| Formula | Symmetry | Theory | Bulk elastic modulus [GPa] |
|---|---|---|---|
| Al₃GaNP₃ | Amm2 | MACE-MPA-0 (machine-learned potential) | 91 |